DFT results

| Crystal | Symmetry | Functional | Total magnetic moment per atom [Bohr magnetons per atom] |
|---|---|---|---|
| CoCu2Al2 | I4/mmm | WC | 0.3 |